Simulation summary

[HSE06] Pb3ZnSTe3 (Amm2, #38): calculated largest energy gap near the Fermi level = 1.161 eV, calculated E_LUMO − E_HOMO = 1.161 eV
[PBEsol] InAl2As3 (P1, #1), Cd_In center (site 2 of 2), 1 of 4 replaced: calculated largest energy gap near the Fermi level = 0.722 eV, calculated E_LUMO − E_HOMO = 0.000 eV